Compound  Symmetry  System  Functional  Remark  Result
amorphous InGaZnO_x (In/Ga/Zn molar ratio 3/2/1)  -  O atom (bonded to 2 In and 1 Ga; 3.98 Å from the defect) at interstitial H (charge +1; as a hydroxyl; nearest metals Zn at 2.3 Å, Ga at 2.4 Å, In at 2.6 Å, Ga at 3.0 Å and In at 3.0 Å)  DFT-r2SCAN  not checked against measurements; a learned potential made the glass; without the cell's charged background, about 0.2 eV higher per unit of positive charge; with the core hole its sign may differ  initial-state contribution to the O 1s binding energy shift from the average over O atoms in the defect-free film -0.02 eV; initial-state O 1s core-level binding energy shift relative to the same atom in the defect-free structure 0.03 eV
SiC  P63mc  N on Si's site at the threading edge (a-type) dislocation, 4H polytype, Burgers vector 1/3⟨11-20⟩, line along [0001], glide plane (1-100), lowest core structure found, one defect per 10.1 Å of line  DFT-r2SCAN  this method missed its lab check in Si; may not be converged with the cell's size; a better reconstructed core would probably bind less  segregation energy to the dislocation for charge state +1, sign chosen so that positive means attraction 5.59 eV
amorphous In-Zn-O with In:Zn = 1:3  -  O atom (bonded to 4 Zn; 3.71 Å from the defect) at interstitial H (charge -1; as H on metal; nearest metals Zn at 1.6 Å, Zn at 2.4 Å, Zn at 2.4 Å, Zn at 2.7 Å and Zn at 3.2 Å)  HSE06 on r2SCAN geometries  such values missed their lab check; a learned potential made the glass; usually not the lowest form at this charge; includes a lasting rearrangement of the glass  ¹⁷O QCC (C_Q) -2.33 MHz
A-type La2O3  -  N replacing O (NO), spin magnetic moments of 1 and 0 μB in charge states 0 and -1, respectively  DD-r2SCAN  -  ε(0/1-) − E_v 2.90 eV; E_c − ε(0/1-) 3.13 eV
rock-salt TaC  -  vacancy-assisted diffusion of substitutional N on C sites, path: the lowest for long-range travel  DFT-PBEsol  a rival form or path lies close; not checked against measurements  lowest eigenvalue of the saddle-point elastic dipole tensor relative to the orientation-averaged ground state (positive for lattice expansion) 3.8 eV; middle eigenvalue of ΔP = P_saddle − ⟨P_ground state⟩, with ⟨ ⟩ the average over orientations (positive for lattice expansion) 10.5 eV; maximum eigenvalue of the elastic dipole difference P_saddle − ⟨P_gs⟩, with ⟨ ⟩ the average over orientations (positive = expansive) 23.8 eV
isolated Ir adatom on clean wurtzite ZnO(10-10)  -  -  r2SCAN+rVV10  this method missed its lab check on metal adatoms; one such structure, met by chance  adsorption energy from the free atom, once it has entered or rearranged the surface -3.394 eV
Mo  Im-3m  Ta-C pair (Ta on Mo's site and interstitial C), 108-site supercell, 1.99 Å apart, sharing 4 host neighbours, C beside 5 Mo  RPBE on rescaled r2SCAN geometries  not checked against measurements  E_b (positive if bound) -0.266 eV
hydroxylated α-Al2O3(0001), with 15.3 bridging OH per nm²  -  reaction O-InMe2* + H2O → O-InMe(OH)* + CH4 (co-reactant's ligand exchange; following O-H* + InMe3 → O-InMe2* + CH4; the grafted In is bonded to one O and one OH of the surface), 1.37 nm² cell  r2SCAN+rVV10  not checked against measurements  adsorption energy prior to reaction (negative values indicate binding) -0.79 eV; ΔE_rxn (separated reactants → separated products) -0.80 eV; reaction energy from separated reactants to separated products at the most favorable site found -1.16 eV; energy of the adsorbed products relative to the separated reactants, prior to desorption -1.03 eV; desorption energy of the gas-phase product 0.23 eV
ordered Mg0.25Zn0.75Se  P-43m  Ta replacing Zn (TaZn), ordered alloy, at the chemical-potential limit that minimizes the defect formation energy, μ_Ta = -0.07 eV and μ_Zn = -0.24 eV referenced to the elements  r2SCAN with HSE06 band edges  not checked against measurements  formation energy (charge +2, Fermi level at VBM) -0.44 eV; formation energy (charge +1, Fermi level at VBM) 0.68 eV; defect formation energy with E_F halfway between the VBM and CBM 2.00 eV
amorphous-phase As2Se3  -  one NO molecule, site of lowest insertion energy in one supercell, nearest atom of the unperturbed glass 2.76 Å from its center, tightest contact N–Se 2.90 Å  r2SCAN on r2SCAN+rVV10 geometries  not checked against measurements; a learned potential made the glass; the search can miss sites where the gas takes an electron or reacts  insertion energy (from the gas phase, negative when bound) -0.10 eV
hydrogen interstitial close to the amorphous Y2O3/amorphous SiO2 interface  -  3.7 Å from interface 1 in a-Y2O3, bonded to 1 O for q = +1 and to 3 Y for q = -1, E_F at the VBM of a-Y2O3, relative to H2 molecules  DFT-HSE06  one site in one model; includes a wider rearrangement of the stack; its depth differs with its charge; not checked against measurements  formation energy (q = -1) 3.28 eV
amorphous Ga-Zn-O with Ga:Zn = 5:1  -  O atom (bonded to 3 Ga at 1.84 to 2.03 Å) (the lower in coupling of 2 such), pristine, quenched model 4  DFT-r2SCAN  such values missed their lab check; a learned potential made the glass; the sign means little, as η is near 1  ¹⁷O QCC (C_Q) 4.31 MHz; quadrupolar asymmetry 1